[PBE+D3(BJ)] Zn3CdO4 (Pm-3m, cubic) (remark: doubtful: it includes the strain energy of another functional's geometry): energy of mixing from CdO and ZnO in the Fm-3m structure = 89.92 meV/atom
[SevenNet-l3i5 (machine-learned potential)] ZnCdO2 (P4/mmm) (remark: doubtful: the cell and its end members may not have kept one structure): energy of mixing from CdO and ZnO in the Fm-3m structure = 102.8 meV/atom